orthorhombic FeAl3O6 [Pna2_1]; r2SCAN+U; atomic volume: 9.5 Å³/atom
tetragonal CsFeO2 [I-42d], transition: Néel; r2SCAN linear response, mean field; T_N^MFA (linear response): 1626 K
NaBa2GdTe4 [I-42d]; r2SCAN+rVV10 (remark: the magnetic order is undecided); maximum on-site magnetic moment: 7.05 μ_B; saturation magnetization: 0.24 T; FM stabilisation energy against the most favourable competing order: 0.0 meV per magnetic atom
monoclinic Cs2NaAcI6 [P2_1/c]; r2SCAN+rVV10; theoretical density: 4.64 g/cm3; formation energy with respect to competing phases: 32 meV/atom; E_coh: 3.27 eV per atom
monoclinic Au2AsS2 [C2/m]; r2SCAN+rVV10; atomic volume: 22.9 Å³/atom
tetragonal ordered TlBr0.5Cl0.5 [I4_1md]; HSE06; theoretical E_gap: 2.81 eV
orthorhombic Be2Al2O5 [C222_1]; r2SCAN; formation energy per atom: -3.03 eV per atom
cubic Nb3Ni12Rh8B6 [Fm-3m]; r2SCAN; formation energy per atom: -0.41 eV per atom